{"compound": "IrSnZnMgSbO8(111)", "space_group": "P2, No. 3", "method": "r2SCAN meta-GGA", "remark": "may be polar", "surface energy [J/m^2]": 1.12}
{"compound": "Zr3CsN4", "space_group": "P6_3/mmc, No. 194", "method": "r²SCAN+rVV10", "calculated bandgap energy [eV]": 0.00}